a single Al atom adsorbed on Au(100) was studied in r²SCAN+rVV10, where its adatom–Au bond length (shortest) at the lowest-barrier diffusion transition state equals 2.41 Å, its adatom z coordinate at the saddle point of the easiest hop, with the clean surface's topmost atom at z = 0 equals 1.80 Å, its Bader charge at the transition state for the most favourable hop equals 1.19 e and its absolute Hirshfeld spin moment of the adatom at the saddle point of the easiest hop equals 0.00 μ_B.
Within r²SCAN+rVV10, the etch step *AsH + HF(g) → F (on 1 In) + *AsH-H (HF splitting its H-F bond; once the site has reacted with 1 HF) on bare InAs(110) (1.57 nm² cell) is found to have a zero-point energy term in the adsorption energy of the pre-reaction complex of 0.02 eV.
Within DD-PBE0 on HSE06 geometries, C on O's site next to interstitial Li in monoclinic HfO2 [P21/c] (charge 0, spin 1/2, on the O site with 4 Hf at a mean 2.20 Å, about C1 symmetry, nucleus: Hf with 6 O at 2.03 to 2.25 Å and 1 C at 2.31 Å, 2.31 Å from the atom with the most spin) is found to have a net unpaired spin inside the atomic Voronoi polyhedron of 0.095 electrons.
Within r²SCAN+rVV10, one H2 molecule in a-Zr2Al2O7 (at the top of the barrier in one periodic cell's bottleneck, closest contact 1.61 Å between H of the gas and O of the glass, opening centred 1.3 Å from the nearest atom of the undisturbed structure) (remark: a learned potential made the glass; bonds of the glass change; for the intact gas, which may also react with the glass; the gas reacts beyond the saddle) is found to have an overall charge on the molecule by Bader partitioning of -0.04 e, a molecular bond length d of 0.772 Å, a maximum displacement d_max of any glass atom of 1.98 Å, a strain energy stored in the glass of 1.51 eV and a residual network strain energy once the penetrant is removed of 0.05 eV.
Within r2SCAN meta-GGA, an O vacancy (charge +2) in amorphous oxide with a metal composition of In:Ga:Zn = 1:1:2 (remark: not checked against measurements; a learned potential made the glass; with the core hole its sign may differ; some sites aren't minima in HSE06; most sites include a lasting rearrangement of the glass) is found to have a 1σ scatter of initial-state O 1s core-level binding-energy shifts over 35 sites, each averaged over the O within 4 Å of the defect, with respect to the same atoms in the defect-free structure of 0.15 eV.
Within r2SCAN meta-GGA, a Ga atom (bonded to 4 O; 3.94 Å from the defect) at interstitial H (charge +1; as a hydroxyl; nearest metals Ga at 2.3 Å, Zn at 2.4 Å, Ga at 2.5 Å, Ga at 2.5 Å and Zn at 2.6 Å) in gallium zinc oxide (amorphous, 2 Ga per 1 Zn) (remark: not checked against measurements; a learned potential made the glass; without the cell's charged background, about 0.2 eV higher per unit of positive charge; with the core hole its sign may differ) is found to have an initial-state Ga 1s binding energy relative to the average for gallium in the defect-free film of 0.25 eV and an initial-state Ga 1s core-level binding energy shift relative to the same atom in the defect-free structure of 0.17 eV.
Within transition-state theory on rev-vdW-DF2//r²SCAN+rVV10, the ligand transfer F* + GaCl3 → Cl* + GaFCl2, which hands Cl to a top Zr atom (originally bonded to 6 F) on β-ZrF4(-111) (1.80 nm² cell) (remark: r2SCAN+rVV10 missed its lab check on barriers; a higher saddle may lie on the way; a lower path may exist; the barrier may be largely the molecule's release from another site; the products lie above the transition state) is found to have a log10 of the pseudo-first-order rate constant in s⁻¹ per free site, from the gas at 1 Torr and 150 °C of 0.5, a log10 of the pseudo-first-order rate constant in s⁻¹ per free site, from the gas at 1 Torr and 250 °C of 0.3, a log10 of the pseudo-first-order rate constant in s⁻¹ per free site, from the gas at 1 Torr and 350 °C of 0.3, a log10 of the first-order rate constant in s⁻¹ for reaction of the adsorbed reactant at 150 °C of 4.3, a log10 of the first-order rate constant in s⁻¹ for reaction of the adsorbed reactant at 250 °C of 5.8 and a log10 of the first-order rate constant in s⁻¹ for reaction of the adsorbed reactant at 350 °C of 6.8.
P substituting for C at the C core of an intrinsic (vacancy-type) Frank partial in CSi [P63mc] (polytype 4H, Burgers vector b = 1/4[0001], line sense ⟨11-20⟩, fault lying in (0001), best core structure located, defects 12.3 Å apart along the core) was studied in HSE06 on r²SCAN geometries (remark: the same calculation in r2SCAN missed its lab check in Si), where its defect–dislocation binding energy for q = +1, positive for attraction equals 2.32 eV.
a 2-atom Sn cluster on clean TiSi2(001) in the C54 structure (lowest total energy among the structures sampled, no cluster-surface reaction) was studied in GGA-PBEsol (remark: the same calculation in r2SCAN+rVV10 missed its lab check; the program warned about an electronic state; the thin slab distorts; the surface is metastable, as it has a lower form), where its binding energy per atom relative to free atoms (positive = bound) equals 4.18 eV.
Within r²SCAN+rVV10, the reaction O-H* + SiCl4 + pyridine → O-SiCl3* + pyridine·HCl (first ligand exchange) on α-cristobalite SiO2(101) with 4.9 single silanols per nm² (1.63 nm² cell) is found to have a ΔE_ZPE for the forward barrier from the adsorbed state of -0.06 eV, a zero-point energy of the transition state relative to that of the isolated reactants of -0.02 eV, a zero-point correction to the co-adsorption energy of both molecules before reaction of 0.04 eV and a zero-point energy correction to the reaction energy (separated reactants to separated products) of -0.05 eV.
Within PBEsol ΔSCF on r²SCAN+rVV10 geometries, a Cl atom (in Cl2HSi; bonded to Si; Cl-Si 2.02 Å) of reacted SiHCl3 (split into Cl2HSi (on O) and Cl (on In)) on bixbyite In2O3 exposing an adsorbate-free (111) plane (at a coverage of 0.56/nm²) (remark: its lab check passed, but had no case like this; other products may be lower) is found to have a Cl 2p3/2 core-level binding energy (CLBE, from the surface's pre-adsorption vacuum level, aligned to one measured peak) of 205.61 eV.
The etch step *InCl2 + Cl2(g) → *InCl2-Cl + Cl (on 1 As and 1 In), where Cl is shared with In (Cl2 splitting its Cl-Cl bond; once the site has reacted with 2 Cl2) on bare In0.5Ga0.5As(110) (1.46 nm² cell) was studied in rev-vdW-DF2//r²SCAN+rVV10 (remark: not checked against measurements; the alloy is an ordered stand-in), where its net energy change ΔE from infinitely separated reactants to the lowest-energy product structure found for the same dissociation (whether or not bonded as in the equation) equals -2.51 eV.
Within HSE06 on r²SCAN geometries, a Zn atom (bonded to 4 O; 3.71 Å from the defect) at an O vacancy holding one H (charge +1; as H on metal; the missing O was bonded to 1 Ga and 3 Zn; nearest metals Zn at 1.9 Å, Zn at 1.9 Å, Ga at 2.0 Å, Zn at 2.4 Å and Zn at 3.7 Å) in amorphous Ga-Zn oxide (Ga:Zn = 1:1) (remark: such values missed their lab check; a learned potential made the glass) is found to have an electric quadrupole interaction constant C_Q(⁶⁷Zn) of 32.9 MHz.
A Sn–W defect pair (Sn_Ga–W_In) in GaInO4Zn [P2/m] (cation-ordered model, 6-fold O-coordinated In site, mean neighbour distance 2.19 Å, spin moment 1 μB at charge +3 and 2 μB at charge +2) was studied in DD-r²SCAN (remark: the same atoms are lower as another defect; the pair isn't bound at some charges; from an extrapolated curve; such barriers missed their lab check, and real ones can be far lower), where its classical electron capture barrier at charge +3 from the configuration coordinate diagram equals 0.02 eV.
Within HISS, interstitial O near the interface of amorphous HfO2 on amorphous InGa3Zn2O8 (0.7 Å into the amorphous HfO2 from interface 1, bonded to 2 O at charge +2, bonded to 2 Hf + 2 Zn at charge -2) (remark: one site in one model; includes a wider rearrangement of the stack; not converged with the cell's size; the same calculation in HSE06 missed its lab check) is found to have a spacing of the (q/q−1) and (q+1/q) charge transition levels, U_eff = ε(q/q−1) − ε(q+1/q), at q = +1 of 0.07 eV, a spacing of the (q/q−1) and (q+1/q) charge transition levels, U_eff = ε(q/q−1) − ε(q+1/q), at q = 0 of 1.18 eV and a spacing of the (q/q−1) and (q+1/q) charge transition levels, U_eff = ε(q/q−1) − ε(q+1/q), at q = -1 of -0.83 eV.
A freestanding 1.79 nm thick membrane with (100) surface orientation, made of CTa [Fm-3m] (at 300 K, for charge transport in the [011] direction in a slab of 8 atomic planes) was studied in PBEsol + non-self-consistent spin-orbit coupling on rescaled r²SCAN geometries (remark: not checked against measurements), where its ballistic conductance per unit width G/W equals 23.1 G₀/nm, its Sharvin conductance per unit area equals 1.01 ×10¹⁵ S/m², its ballistic G/A as a fraction of the bulk value equals 0.932 and its relative conductivity σ/σ_bulk (constant-τ approximation, same τ for both) equals 0.796.
Within HSE06 hybrid DFT, N-vacancy defect near the interface between Si3N4 and GaN(1-100) (3.4 Å into the GaN from interface 2, at a site bonded to 4 Ga, Fermi level at the VBM of GaN, against N2 molecules) (remark: one site in one model; not checked against measurements) is found to have an E_f (q = +1) of 1.14 eV, an E_f (q = 0) of 3.99 eV and an E_f (q = -1) of 6.96 eV.
A Hf dopant on a B site in c-AsB (charge state -1, Hf relaxed off-center, resembling an interstitial–vacancy pair) was studied in HSE06 (partly with r²SCAN force constants) + T-matrix (remark: not checked against measurements; rough, as its electronic state depends on the k-points; rough, as a distortion around the defect is nearly unstable), where its minimum resonant phonon-scattering frequency, sharp or broad, from the phase shifts δ(ω) equals 1.7 THz.
A Zn atom (bonded to 4 O; 3.28 Å from the defect) at an O vacancy with one H 2.6 Å away (charge -1; as H on metal; the missing O was bonded to 1 Ga and 2 Zn; the metals nearest to the vacant site are Zn at 1.4 Å, Zn at 1.5 Å, Zn at 1.8 Å, Ga at 2.5 Å and Zn at 2.9 Å) in amorphous Ga-Zn oxide (Ga:Zn = 1:5) was studied in HSE06 on r²SCAN geometries (remark: such values missed their lab check; a learned potential made the glass; it may ionize in a larger cell; metals trap two of the electrons, and in HSE06 such forms are almost never as stable as charge +1), where its electric quadrupole interaction constant C_Q(⁶⁷Zn) equals 12.4 MHz.
Within rev-vdW-DF2, the elementary step N2H4* → 2 NH2* on an Ir(211) slab with 1.6 EtCp/nm² precoverage (A = 1.82 nm²) is found to have a N···N distance in the TS, breaking bond of 1.75 Å, a TS imaginary mode frequency with a frozen slab (absolute value) of 460 cm-1, a q_Bader(ads) at the TS of 0.05 e and a ZPE correction to Ea,fwd of -0.08 eV.
Within HSE06 on r²SCAN geometries, an O atom (bonded to 1 In and 2 Ga; 3.38 Å from the defect) at an O vacancy holding two H (charge +2; as one H on metal and a hydroxyl; the missing O was bonded to 2 In and 2 Ga; nearest metals Ga at 1.9 Å, Ga at 2.4 Å, In at 2.5 Å, In at 3.0 Å and In at 3.4 Å) in amorphous oxide with a metal composition of In:Ga:Zn = 2:3:1 (remark: such values missed their lab check; a learned potential made the glass) is found to have a ¹⁷O quadrupolar coupling constant C_Q of 5.26 MHz.
Within HSE06 hybrid DFT, a Ca–vacancy defect pair (Ca_Al–V_Al) in AlN (overall spin moment 1 μB when the defect charge is +1, 0 μB when it is 0) (remark: the same atoms are lower as another defect; such values missed their lab check) is found to have a full width at half maximum of the emission band at 0 K for electron capture at charge +1 of 0.55 eV and a PL FWHM (0 K, hole capture, initial charge 0) of 0.43 eV.
Within harmonic transition-state theory on RPBE//rev-vdW-DF2, the reaction Mo(N(CH3)2)4* → Mo(CH3NCH2)(N(CH3)2)3* + H* on Si-terminated tetragonal MoSi2(112) precovered with 3.6 N(CH3)2 per nm² (A = 1.65 nm²) (remark: may be too fast, as any rise to the separated fragments isn't counted) is found to have a decadic logarithm of the reactive sticking coefficient at 300 °C in the absence of blocking by the layer of -25.4.
BF3(ads) on Rh(100) was studied in detailed balance with unit sticking on r²SCAN+rVV10//rev-vdW-DF2 (remark: the same calculation in rev-vdW-DF2 missed its lab check on binding energies), where its log10 of the desorption rate constant in s⁻¹ at 200 °C equals 11.5, its log10 of the desorption rate constant in s⁻¹ at 300 °C equals 11.9 and its log10 of the desorption rate constant in s⁻¹ at 400 °C equals 12.2.